Simulation summary

ordered Mg0.25Cd0.25Zn0.5S [P3m1] / PBE+D3(BJ) / calculated band gap 1.82 eV
aluminum antimonide (AlSb), -2.4% uniaxial deformation along [110] / DFT (r2SCAN) / calculated smallest direct gap 1.946 eV; vs expt.: unstrained AlSb (F-43m): smallest direct gap = 2.2 eV (Gamma-point gap)
Mn2FePd3 [Cmmm], +5.4% shear strain between [100] and [001] / SevenNet-0 (machine-learned potential) (remark: doubtful: it relaxed to a cell whose proportions differ from the given one's by over 8%) / energy relative to the unstrained cell 12.71 meV/atom / shear stress 5.846 GPa
ScAgC2 [P4/nmm] / PET-OMat-S (machine-learned potential) / volume 12.9 Å³/atom
YInGaSb3 [C2/m] / DFT (PBE) / energy of formation -0.25 eV/atom
Pt2CuAl [P4/mmm], biaxially strained by +1% in the (100) plane / DFT (PBE) / density of states within about 0.2 eV of the Fermi level 0.207 states/eV per atom / mean Fermi velocity 5.703 10⁵ m/s / energy relative to the unstrained cell 2.350 meV/atom / mean in-plane stress, positive in tension 2.655 GPa
Al6Se5S, atomically thin sheet / DFT-LDA (remark: doubtful) / hole mass (harmonic mean over directions) 2.535 m_e
SnSi2C3 [I-4m2], -2.4% biaxial strain in the (001) plane / DFT (PBEsol) / calculated smallest direct gap 1.649 eV